crystal & system & functional & remark & ⁶⁹Ga isotropic hyperfine coupling [MHz] & b(⁶⁹Ga) (axial hf term, A∥ = a + 2b) [MHz] \\
\hline
α-GaN & substitutional In impurity at the Ga site next to a substitutional Fe impurity at the Ga site, charge 0, spin 5/2, about Cs symmetry, nucleus: Ga with 4 N at 1.94 to 1.95 Å, 3.24 Å from the atom with the most spin, mean of 2 alike & PBEsol on HSE06 geometries & the isotropic part lacks core polarization & 9.99 & 1.13 \\